First-principles data

1. Si-N bond scission by aqueous H₂SO₄ in SiF₃-N(SiH₃)₂ (a model cluster for Si3N4), 1 M pre-complexed etchant, +3 explicit H2O, associative route: ωB97M-V/SMD//B3LYP-D4 (remark: this method missed its lab check; in ωB97M-V/SMD it lies below a neighboring minimum, so is no barrier from that side) free energy of the H-transfer transition state TS3 relative to the isolated reactants at 25 °C 38.0 kJ mol⁻¹
2. aqueous HF + H₃PO₄ etch step that breaks the Si-O bond of the SiO₂ model cluster SiF₃-OSiH₃, 1 M pre-complexed etchant, +3 explicit H2O, associative route: r2SCAN-D4/SMD//B3LYP-D4 (remark: this method missed its lab check; in ωB97M-V/SMD it lies below a neighboring minimum, so is no barrier from that side) Gibbs free energy change at 25 °C from the separated reactants to the third transition state (2 H transfers) -1.2 kJ mol⁻¹
3. rupture of the Zr–O linkage of Zr(OH)₃–OSi(OH)₃ (a molecular model of zirconium silicate) on reaction with HCl in water, 1 M pre-complexed etchant, +3 explicit H2O, new metal-ligand bond forms first: r2SCAN-D4/SMD//B3LYP-D4 (remark: this method missed its lab check; the vibrations don't confirm a saddle; includes the metal's uptake of water; the metal may hold too few waters; forms with a further bridge, which can be much lower, were left out) TS3 free energy vs. free reactants (Zr-O bond rupture, 25 °C) -9.3 kJ mol⁻¹
4. wet-etch reaction in which HF in water breaks the Si-Si bond of silicon modeled as a Si(SiH₃)(OH)F-SiH₃ cluster, 3 added explicit waters, c(etchant) = 1 mol/L, along the associative path: ωB97M-V/SMD//B3LYP-D4 (remark: this method missed its lab check; in ωB97M-V/SMD it lies below a neighboring minimum, so is no barrier from that side) free energy of the H-transfer transition state TS3 relative to the isolated reactants at 25 °C 55.6 kJ mol⁻¹
5. rupture of the Si–N linkage of Si(OH)₂F–NHSiH₃ (a molecular model of silicon nitride) on reaction with the F⁻ ion in water, 3 added explicit waters, c(etchant) = 1 mol/L, along the associative path: DLPNO-CCSD(T)/CBS//B3LYP-D4 plus ωB97M-V/SMD solvation (remark: this method missed its lab check; in ωB97M-V/SMD it lies below a neighboring minimum, so is no barrier from that side) free energy of the H-transfer transition state TS3 relative to the isolated reactants at 25 °C 53.1 kJ mol⁻¹, relative Gibbs energy of TS4 (Si-N bond breaking, 25 °C, separated reactants set to zero) 32.7 kJ mol⁻¹
6. NH₃ attack on a SiF₃-OSi(OH)₃ cluster representing SiO₂ with Si–O bond rupture in aqueous medium, 3 added explicit waters, c(etchant) = 1 mol/L, along the associative path: r2SCAN-D4/SMD//B3LYP-D4 (remark: this method missed its lab check; in ωB97M-V/SMD it lies below a neighboring minimum, so is no barrier from that side) Gibbs free energy change at 25 °C from the separated reactants to the third transition state (2 H transfers) -2.2 kJ mol⁻¹, G_rel of the 4th TS (H transfer, 25 °C, zero at separated reactants) -2.8 kJ mol⁻¹
7. Si-N bond scission by aqueous H₂SO₄ in SiF₃-NHSiH₃ (a model cluster for Si3N4), 1 M pre-complexed etchant, +3 explicit H2O, associative route: ωB97M-V/C-PCM//B3LYP-D4 (remark: this method missed its lab check; no saddle was found, so a constrained structure stands in for it) TS3 free energy vs. free reactants (Si-N bond rupture, 25 °C) 21.5 kJ mol⁻¹
8. aqueous-phase rupture of the Ga–N linkage in Ga(OH)₂(H₂O)-NHGa(OH)₂(H₂O), a cluster mimicking GaN, by a pair of HF molecules, 1 M pre-complexed etchant, +3 explicit H2O, new metal-ligand bond forms first: r2SCAN-D4/SMD//B3LYP-D4 (remark: this method missed its lab check; no saddle was found, so a constrained structure stands in for it; includes the metal's uptake of water; the metal may hold too few waters; forms with a further bridge, which can be much lower, were left out) G(TS3, Ga-N breaking + H transfer) − G(separated reactants) at 25 °C 0.1 kJ mol⁻¹